Crystal  System  Theory  Remark  H − H(separated reactants) at 298 K [kJ/mol]
product complex of the gas-phase silylation Pt(acac)2 + Si2H6 → Pt(SiH3)(acac) + SiH3OC(CH3)(CHC(CH3)(O))  singlet; acac: acetylacetonate  PBE0-D3(BJ)//ωB97X-D3(BJ)  not checked against measurements  -108.7
prereaction complex for the insertion RhH(CO)$_4$(g) + SiH$_2$(g) → Rh(SiH$_3$)(CO)$_4$(g)  singlet  r2SCAN-D4//ωB97X-D3(BJ)  not checked against measurements  -80.7
product complex for the gas-phase ligand-exchange reaction Ga(C$_2$H$_5$)$_3$ + BH$_3$ → GaH(C$_2$H$_5$)$_2$ + BH$_2$CH$_2$CH$_3$  singlet  PW6B95-D3(BJ)//ωB97X-D3(BJ)  not checked against measurements  -158.8
ligand-transfer intermediate in the gas-phase reaction MoO$_2$F$_2$ + BH$_3$ → MoH(O)$_2$F + BH$_2$F  singlet, whose only reacting bonds are the old Mo-F and the new Mo-H, off the path  PW6B95-D3(BJ)//ωB97X-D3(BJ)  not checked against measurements  -89.8
the reactant complex of the gas-phase ligand exchange MoI4 + AlH(CH3)2 → MoHI3 + Al(CH3)2I  triplet  PBE0-D3(BJ)//ωB97X-D3(BJ)  not checked against measurements  -28.6
pre-reactive complex for gas-phase ligand exchange between AlF$_3$ and Al(CH$_3$)$_3$ to form Al(CH$_3$)F$_2$ and Al(CH$_3$)$_2$F  singlet  ωB97M-V//ωB97X-D3(BJ)  not checked against measurements  -65.1
reactant complex of the gas-phase reaction Ti(N(CH3)2)4 + C6H5OH → Ti(OC6H5)(N(CH3)2)3 + HN(CH3)2  singlet; second reactant: a molecular model of a phenolic hydroxyl; surface modeled: an oxidised carbon mask, or a resist  PBE0-D3(BJ)//ωB97X-D3(BJ)  not checked against measurements  -39.9
reactant complex of the gas-phase protolysis Cu(Me-amd) + N2H4 → Cu(NH2NH) + HMe-amd  singlet; HMe-amd: N,N'-dimethylacetamidine, Me-amd: N,N'-dimethylacetamidinate  PW6B95-D3(BJ)//ωB97X-D3(BJ)  not checked against measurements  -123.9
the reactant complex of the gas-phase ligand exchange SiH2Cl2 + Al(C2H5)3 → SiHCl2CH2CH3 + AlH(C2H5)2  singlet  PBE0-D3(BJ)//ωB97X-D3(BJ)  not checked against measurements  -27.3
product complex of the gas-phase protolysis Cu(iPr-amd) + CH3OH → Cu(CH3O) + HiPr-amd  singlet; HiPr-amd: N,N'-diisopropylacetamidine, iPr-amd: N,N'-diisopropylacetamidinate  r2SCAN-D4//ωB97X-D3(BJ)  not checked against measurements  -168.1
the reactant complex of the gas-phase protolysis NbBr5 + CH3OH → Nb(CH3O)Br4 + HBr  singlet  PBE0-D3(BJ)//ωB97X-D3(BJ)  not checked against measurements  -69.7
reactant complex of the gas-phase ligand exchange Ir(CH2CHCHCH2)Cp + AlH3 → IrH(CH2CHCHCH2) + AlH2Cp  singlet  PW6B95-D3(BJ)//ωB97X-D3(BJ)  not checked against measurements  -89.3